Formula	Space group	Case	Theory	Remark	Electron work function [eV]
orthorhombic CaPtAl	Pbcm, #57	(010)-oriented surface, 3.8 Å thick layer	r2SCAN+SOC	doubtful	3.34
Zr4AsN2S	P-6m2	(11-20) surface, 8.4 Å film	vdW-DF2	-	3.78
Ni6Ge2Si	P-62m	(10-10) surface, 16.7 Å film	r²SCAN	-	4.90
tetragonal Sc2ZrAl5	I4/mmm, #139	(100)-oriented surface, 4.1 Å thick layer	r²SCAN	-	3.84